First-principles data

compound; symmetry; case; method; result
potassium lutetium sulfide; R-3m, rhombohedral; -; DFT-LDA; electron effective mass 0.46 m₀
Ge3S3Sb2Te3; Cm, monoclinic; (100) in-plane biaxial strain of +1.5%; DFT-LDA; theoretical direct gap E_g,dir 0.568 eV